DFT results

- K3PdRh3O8 (space group R-3m): DFT-r2SCAN field gradient Vzz (K) -4.86 ×10²¹ V/m², field gradient's asymmetry (K) 0.56, quadrupole coupling size (K) 7.08 MHz, highest NQR line (K) 3.72 MHz, field gradient Vzz (Rh) -2.49 ×10²¹ V/m², field gradient's asymmetry (Rh) 0.59
- CaPdO3 (space group P21/m): DFT-r2SCAN electrons per atom (filled shells, Pd 4d) 7.9, band centre from the valence band top (filled shells, Pd 4d) -4.07 eV, electrons per atom (filled shells, O 2p) 5.0, band centre from the valence band top (filled shells, O 2p) -3.00 eV
- K5MnH8 (space group #65): DFT-r2SCAN field gradient Vzz (Mn) 12.2 ×10²¹ V/m², field gradient's asymmetry (Mn) 0.15, quadrupole coupling size (Mn) 97.6 MHz, highest NQR line (Mn) 29.1 MHz
- Pd3Te2 (space group R32): DFT-r2SCAN mean Bader charge (Pd) -0.14 e, mean Bader charge (Te) 0.22 e
- Ag2MgSiS4 (space group #82): GW (G₀W₀@r2SCAN) calculated band gap 3.22 eV
- BaGd2ZnO5 (space group #62): DFT-r2SCAN quadrupole coupling size (Zn) 12.0 MHz, highest NQR line (Zn) 3.58 MHz
- HoGa3 (space group #194): DFT-r2SCAN (remark: metallic, and in good metals electrons carry most of the heat) bulk over shear modulus 1.46, longitudinal sound speed 4.26 km/s, transverse sound speed 2.55 km/s, mean sound speed 2.82 km/s, Debye temperature 316 K, minimum lattice thermal conductivity 0.74 W/(m K)
- Ca2RuRh3Si4 (space group #115): DFT-r2SCAN unscreened plasma energy of free electrons 4.04 eV, least unscreened plasma energy over polarisations 3.80 eV, lowest plasmon 14.74 eV, sunlight absorbed by an opaque piece 46 %, daylight through a 10 nm film 30 %, width of hyperbolic range 0.00 eV
- CaLaPd4Al2 (space group #187): DFT-r2SCAN interband ε2 (3 eV) 9.6, interband ε2 (5 eV) 4.6
- Ba3Pt2Ag3 (space group #63): DFT-r2SCAN absorption of a small sphere in water (400 to 700 nm) 21 μm²/μm³, absorption of a small sphere in water (700 to 1350 nm) 8.5 μm²/μm³
- ScFe4Ru (space group #216): DFT-r2SCAN interband ε2 (0.5 eV) 40, interband ε2 (0.75 eV) 60, interband ε2 (1 eV) 48, interband ε2 (1.25 eV) 37, interband ε2 (1.5 eV) 38, interband ε2 (2 eV) 32
- CoP (space group #36): DFT-r2SCAN absorption of a small sphere in water (400 to 700 nm) 10 μm²/μm³, absorption of a small sphere in water (700 to 1350 nm) 3.4 μm²/μm³
- Cs2TaNiSe4 (space group C2/c): DFT-HSE06 calculated least direct gap 2.44 eV, calculated band gap with spin-orbit coupling 2.43 eV
- Hf3Mn2Cu (space group P4/mmm): DFT-r2SCAN volume 17.6 Å³/atom
- TbRh3C (space group #221): DFT-r2SCAN interband ε2 (3 eV) 17, interband ε2 (5 eV) 13
- MgTiWO6 (space group #163): DFT-r2SCAN elastic constant (C11) 326 GPa, elastic constant (C12) 142 GPa, elastic constant (C13) 65.3 GPa, elastic constant (C33) 170 GPa, elastic constant (C44) 59.1 GPa, elastic constant (C15) -3.5 GPa